Computed values

Task: estimate the r2SCAN result for BaSn2O3 (space group Cmcm).
Answer: theoretical Eg 1.0 eV

Task: estimate the r2SCAN+D3(BJ)-ATM result for trigonal Ti4CuAl5 (space group No. 156).
Answer: electronic DOS in a window of about ±0.4 eV centered on the Fermi energy 0.681 states/eV per atom

Q: What does HSE06 give for tetragonal Ti4AuZn (110) (space group No. 123) (d_slab = 4.2 Å) (remark: doubtful: it includes the strain energy of another functional's geometry)?
A: The surface energy σ is 2.0 J/m².

Q: What does rMS-RPBEl give for the (100) surface of Hg2ZnS3 (space group Cmc21) (12.1 Å film)?
A: The CBM depth below vacuum is 4.4 eV.

Q: What does HSE06 give for rhombohedral YScAsTe (11-20) (space group No. 160) (d_slab = 4.0 Å)?
A: The electronic DOS in a window of about ±0.2 eV centered on the Fermi energy is 0.524 states/eV per atom.

Q: What does PET-OMat-S (machine-learned potential) give for a neutral vacant Sc site (VSc) (site 3 of 3) in orthorhombic Sc4TeSe3 (space group No. 47) (32-atom cell, μi = μi(pure element))?
A: The E_form is 0.1 eV.

Q: What does PBEsol give for rhombohedral Pb2O3 (11-20) (space group No. 148) (d_slab = 11.5 Å)?
A: The ionization energy is 5.9 eV.

Task: estimate the PET-OMat-S+D3(BJ) (machine-learned potential) result for trigonal ZrMoN2 (space group No. 157).
Answer: polycrystalline shear modulus in the Voigt-Reuss-Hill approximation 138.4 GPa, VRH Young's modulus 355.6 GPa, C11 427.5 GPa, C12 209.2 GPa, C13 162.4 GPa and C33 556.9 GPa

Task: estimate the PBEsol result for orthorhombic FeN2 (010) (space group No. 58) (d_slab = 9.1 Å).
Answer: work function Φ 4.2 eV

Task: estimate the MGGAC result for monoclinic KMgAgSe2 (space group No. 13).
Answer: directionally averaged hole effective mass (harmonic mean) 0.640 m0

Q: What does r2SCAN give for an Al atom occupying a Si lattice site (AlSi) in tetragonal CaRuPtSi2 (space group No. 119) (1 out of 10)?
A: The electronic DOS in a window of about ±0.4 eV centered on the Fermi energy is 0.338 states/eV per atom.

Task: estimate the r2SCAN result for trigonal SrRuFeO6 (11-20) (space group No. 149) (d_slab = 10.1 Å).
Answer: surface energy σ 0.7 J/m²